Calculated properties

PBEsol+D3(BJ) gives AlBN2 (space group No. 156) (-3% uniaxial strain along [11-20], other dimensions held) a mean electron mass of 0.48 electron masses.
DFT-PBEsol predicts that yttrium oxytungstate (space group No. 68) has a mean electron mass of 2.20 electron masses.
rSCAN gives zircon-type scandium phosphate (-1% biaxial strain in the (001) plane) (remark: doubtful) a mean electron mass of 2.36 electron masses.
PBE+D3(BJ) predicts that Ga4TeSe3 (space group No. 156) (-0.5% uniaxial strain along [0001]) has a mean electron mass of 0.08 electron masses.
DFT-r2SCAN gives calcite-type gallium borate a mean electron mass of 0.56 electron masses.
GLLB-SC predicts that HfSiC2 (space group P63mc) has a mean electron mass of 0.41 electron masses.
mBJ gives c-indium oxide a mean electron mass of 0.30 electron masses. As measured, In2O3 (Ia-3) has an electron mass of 0.3 m_e (cubic).
DFT-PBEsol predicts that SiSn (space group No. 160) has a mean electron mass of 0.12 electron masses.
GLLB-SC predicts that Al4Sb3P (space group P-43m) (+1% uniaxial strain along [111]) (remark: doubtful) has a mean electron mass of 0.30 electron masses.
DFT (LDA) predicts that AlB3N4 (space group No. 38) has a mean electron mass of 0.86 electron masses.
DFT-PBEsol predicts that a sheet of Bi2SbAsSe3Te3 (-2% biaxial strain in its plane) has a mean electron mass of 0.10 electron masses.
DFT-PBEsol predicts that Cd2SnGeO6 (space group No. 146) has a mean electron mass of 0.15 electron masses.
PBE+U predicts that Pb3ZrTi2O9 (space group No. 6) (+1.6% biaxial strain in the (010) plane, other dimensions held) has a mean electron mass of 0.35 electron masses.
optB88-vdW gives MgZnSi2O6 (space group Cm) (+2% uniaxial strain along [010], other dimensions held) a mean electron mass of 0.39 electron masses.
LDA (VWN) gives a sheet of MoSTe (+2% uniaxial strain along a shortest lattice vector) a mean electron mass of 0.63 electron masses.
LDA (VWN) gives indium monosulfide (space group No. 194) a mean electron mass of 0.11 electron masses. When InS (orthorhombic, Pnnm) is measured, the electron mass is 0.4 m_e.
DFT-PBEsol gives Ga3Sc2AlPN5 (space group P3) (+4.5% biaxial strain in the (11-20) plane, other dimensions held) a mean electron mass of 0.21 electron masses.
DFT-PBEsol predicts that Li4CaSe2I2 (space group No. 123) has a mean electron mass of 0.62 electron masses.
DFT-r2SCAN gives magnesium hafnate (space group No. 140) a mean electron mass of 0.35 electron masses.
DFT-PBEsol predicts that InGa3P4 (space group No. 160) (+2.4% biaxial strain in the (11-20) plane) has a mean electron mass of 0.08 electron masses.
DFT-PBEsol gives NbVO5 (space group No. 31) a mean electron mass of 1.83 electron masses.
DFT-PBE predicts that half-Heusler ZrCoSb (space group No. 216) (on the lattice of ZrCoBi) has a mean electron mass of 1.83 electron masses.
r2SCAN+rVV10 gives Pb2ZrGeO6 (space group Amm2) a mean electron mass of 0.39 electron masses.
GFN1-xTB (tight binding) gives WSSe (space group P-6m2) (-3% biaxial strain in the (0001) plane) a mean electron mass of 0.50 electron masses.